DFT results

According to CCSD(T)//ωB97X-D3(BJ), the gas-phase dissociative ionization e⁻ + CoBr → Co⁺ + Br + 2 e⁻ (remark: not checked against measurements; includes a large, rough spin-orbit shift) has a thermochemical threshold at 0 K of 10.90 eV.
At the B2GP-PLYP-D3(BJ)//ωB97X-D3(BJ) level, the reaction C₃F₃(g) + e⁻ → CF₂C⁺(g) + CF(g) + 2e⁻ (parent molecule: trifluoropropargyl radical) (remark: not checked against measurements) shows a thermochemical threshold at 0 K of 16.08 eV.
According to PBE0-D3(BJ)//ωB97X-D3(BJ), the gas-phase dissociative electron attachment e⁻ + Ir(EtCp)(CO)2 → Ir(CO)2 + EtCp⁻ (remark: not checked against measurements) has a thermochemical threshold at 0 K of 2.54 eV.
At the CCSD(T)//ωB97X-D3(BJ) level, the gas-phase dissociative ionization e⁻ + SiH2(SMe) → SiH2⁺ + SMe + 2 e⁻ (remark: not checked against measurements) shows a thermochemical threshold at 0 K of 11.79 eV.
At the PBE0-D3(BJ)//ωB97X-D3(BJ) level, the gas-phase dissociative electron attachment e⁻ + AlH(nPr) → AlH⁻ + nPr (remark: not checked against measurements) shows a thermochemical threshold at 0 K of 1.51 eV.
According to B2GP-PLYP-D3(BJ)//ωB97X-D3(BJ), Sb(SH)⁻ formation through loss of neutral SH in DEA to gaseous Sb(SH)₂ (remark: not checked against measurements) has a thermochemical threshold at 0 K of 1.05 eV.
According to PBE0-D3(BJ)//ωB97X-D3(BJ), the gas-phase dissociative ionization e⁻ + CoCl2(py) → CoCl(py) + Cl⁺ + 2 e⁻ (py: pyridine) (remark: not checked against measurements) has a thermochemical threshold at 0 K of 16.81 eV.
According to r2SCAN-D4//ωB97X-D3(BJ), the gas-phase DEA reaction BaF₂ + e⁻ → BaF + F⁻ (remark: not checked against measurements) has a thermochemical threshold at 0 K of 2.78 eV.